Computed values

formula; space group; case; functional; remark; principal ²⁷Al hyperfine coupling of smallest magnitude [MHz]; intermediate-magnitude principal value of the ²⁷Al hyperfine tensor [MHz]; largest-magnitude principal component of A(²⁷Al) [MHz]
wurtzite AlN; P63mc, hexagonal; technetium on the aluminum site, charge -1, spin 5/2, about C3v symmetry, nucleus: Al with 4 N at 1.84 to 1.91 Å, 3.12 Å from the atom with the most spin, mean of 6 alike; hybrid DFT (HSE06); the isotropic part lacks core polarization; 2.52; 3.18; 4.27
alpha-Al2O3; R-3c; C on Al's site next to Ca on Al's site, charge +1, spin 1/2, about C1 symmetry, nucleus: Al with 6 O at 1.84 to 1.97 Å, 3.85 Å from the atom with the most spin; hybrid DFT (HSE06); "a lower, rearranged state exists; the isotropic part lacks core polarization"; 7.47; 7.60; 18.4